Simulation summary

Pt2Pd3Cu [P4/mmm]; EAM (force field); volume 14 Å³/atom
SrYAu2Zn2 [C2/m]; DFT-PBEsol; lattice constant a 7.806 Å; lattice constant b 4.522 Å; lattice constant c 7.549 Å; density 8.741 g/cm³; mean distance to the nearest neighbour 2.809 Å; mean distance from Y to its 12 nearest neighbours 3.053 Å
orthorhombic perovskite BaTiO3, titanium-site sodium, 1 in every 8 substituted; r2SCAN+rVV10; calculated widest gap near the Fermi level 2.646 eV; calculated gap between filled and empty levels 0.000 eV; vs lab value: undoped BaTiO3 (tetragonal, P4mm): band gap 3.2 eV
Ca2V2O7 [C2/m]; DFT-r2SCAN (remark: doubtful); mean electron mass 2.08 m_e
PdZn3 [Pm-3m], (111) surface, 6.6-Å-thick slab; r2SCAN+rVV10 (remark: doubtful); density of states within about 0.2 eV of the Fermi level 0.413 states/eV per atom
α-quartz SiO2, silicon-site niobium, 1 in every 9 substituted; r2SCAN0; calculated gap between filled and empty levels 3.990 eV; net spin moment of the cell 1 μB
NaHF2 [Pnnm], (001) surface, 8.6-Å-thick slab; SCAN; calculated smallest direct gap 7.416 eV
Ba2LaCu3O7 [P4mm], oxygen-site chlorine (site 3 of 4), 1 in every 28 substituted; r2SCAN+D4; density of states within about 0.4 eV of the Fermi level 0.333 states/eV per atom
orthorhombic KCNS, (010) surface, 13.1-Å-thick slab; DFT-PBEsol; mean distance to the nearest neighbour 1.713 Å; distance between the film's outermost nuclei 11.98 Å; shortest distance between two atoms 1.186 Å
Sr3Fe2SnO9 [P-3m1]; DFT (LDA); net moment 0.4 μB/atom
Ta3Al [Cmcm], (010) surface, 9.5-Å-thick slab; DFT-r2SCAN; mean distance to the nearest neighbour 2.760 Å; distance between the film's outermost nuclei 7.233 Å; shortest distance between two atoms 2.704 Å
CoSi4 [P3121], neutral vacant cobalt site, 30-atom host supercell, Si-rich regime; DFT-r2SCAN; defect formation energy 2.9 eV
Sb2SeTe2 [P21/m], free-standing 2D crystal, 1L nanosheet; DFT (LDA) (remark: doubtful: it includes the strain energy of another functional's geometry); energy of formation -0.1 eV/atom
CoCl3 [P-31m], free-standing 2D crystal, 4-layer-thick film; r2SCAN+rVV10; ionization energy 7.1 eV
Mg2SeTe [R3m], (11-20) surface, 6.6 Å film; TASK; electron affinity 2.1 eV
MgAg2GeS4 [I-4], (100) surface, 5.6-Å-thick slab; HISS; electron affinity 3.4 eV
Ni3Sn4 [R-3m], (0001) surface, 8.7-Å-thick slab; BEEF-vdW (remark: doubtful: it includes the strain energy of another functional's geometry); surface energy 0.7 J/m2
Hg4SrZn3O8 [R-3m]; PBE0 (remark: doubtful: it includes the strain energy of another functional's geometry); energy of mixing from HgZnO2 and HgSrO2 in the R-3m structure 59.13 meV/atom
HfTi2VN4 [P4mm], Sn substituting for Ti (site 1 of 2), 1 in 8; DFT-r2SCAN (remark: doubtful: the cells may be in different spin or electronic states, so their differences needn't come from the stated change); density of states within about 0.4 eV of the Fermi level 0.417 states/eV per atom
Ti2RhCo5 [I4/mmm], cobalt-site manganese (next to 8 Co and 4 Ti), 1 in every 20 substituted; DFT-PBEsol (remark: doubtful); spin polarisation near the Fermi level -3.52 %; net spin moment of the cell 4.164 μB
ZrReSe4 [C2/m], free-standing 2D crystal, 1L nanosheet; DFT-r2SCAN; calculated band gap 0.0 eV
Cu3NiSe4 [P-43m]; DFT-r2SCAN; longitudinal speed of sound in a polycrystal 2.771 km/s; transverse speed of sound in a polycrystal 1.473 km/s; elastic Debye temperature 179.1 K
In5PAs4 [I4/mmm]; MACE-MPA-0 (machine-learned potential); elastic constant C44 19.87 GPa; Poisson's ratio (Hill average) 0.314; longitudinal speed of sound in a polycrystal 3.965 km/s; transverse speed of sound in a polycrystal 2.063 km/s; elastic Debye temperature 242.0 K
delafossite CuGaO2 [R-3m], Cr substituting for Cu, 25% Cr; DFT-r2SCAN (remark: doubtful); largest spin moment on one atom 3.373 μB